Computed values

| crystal | space group | method | CIE 1976 lightness | CIELAB a* | CIELAB b* (+ yellow, − blue) | C* value in CIELAB color space |
|---|---|---|---|---|---|---|
| La2NiP | Cmcm | r2SCAN+rVV10 | 71 | -2 | 5 | 5 |
| monoclinic La4Pd10In21 | C2/m, monoclinic | r²SCAN | 82 | -1 | 4 | 4 |
| monoclinic La6PSe3S2 | C2/m, monoclinic | r2SCAN+rVV10 | 44 | 15 | -11 | 19 |
| tetragonal ZrPt5As | P4/mmm, tetragonal | r²SCAN | 80 | 0.00 | -4 | 4 |
| orthorhombic Hf3NiRh2Ga2Al | Amm2, orthorhombic | r²SCAN | 77 | 1 | -2 | 3 |
| LiSc2Te3 | Immm | r2SCAN+rVV10 | 62 | 0.00 | -8 | 8 |
| orthorhombic Ba2Pd3Ga5 | Ibam, orthorhombic | r²SCAN | 81 | -1 | 14 | 14 |
| tetragonal Sc2MgSn2 | P4/mbm, tetragonal | r²SCAN | 76 | 0.00 | 5 | 5 |
| orthorhombic ZrTa2Sn | Cmcm, orthorhombic | r²SCAN | 77 | 0.00 | 4 | 4 |
| rhombohedral Sr3Rh7P2 | R-3m, rhombohedral | r²SCAN | 78 | 7 | 4 | 8 |
| hexagonal La2Ag6Ga3 | P-62m, hexagonal | r²SCAN | 82 | 5 | 6 | 8 |
| rhombohedral CrIr2Pd | R-3m, rhombohedral | r²SCAN | 86 | 1 | 2 | 2 |